Task: estimate the DFT (r2SCAN) result for L12 Ni₃Ge.
Answer: V/N 11.0 Å3/atom

Q: What does hybrid DFT (HSE06) give for SrCa2O3 in P-3m1 (at 2 GPa)?
A: The computed minimum direct energy gap is 5.266 eV.